Tl₃AgAl₂F₁₀ (Pmm2) / LDA (remark: doubtful: it includes the strain energy of another functional's geometry) / energy of mixing from Tl2AlF5 and Ag2AlF5 in the I4mm structure 14.47 meV/atom
TlAg₃Al₂F₁₀ (Pmm2) / vdW-DF3-opt1 (remark: doubtful: the cell and its end members may not have kept one structure) / energy of mixing from Tl2AlF5 and Ag2AlF5 in the I4mm structure 5.122 meV/atom